First-principles data

compound; space group; case; functional; remark; change in formation energy at +2% biaxial strain in the (001) plane (charge -2, Fermi level at the valence band top) [meV]
θ-Al₂O₃; C2/m; Mg on the Al site neighboring F on the O site, ground-state configuration in each charge state; DFT-HSE06; "a charge isn't stable at this strain; not checked against measurements"; -279
ferroelectric orthorhombic HfO₂; -; Y on the Hf site neighboring Al on the Hf site, ground-state configuration in each charge state; DFT-HSE06; "it may have changed its form; not checked against measurements"; -192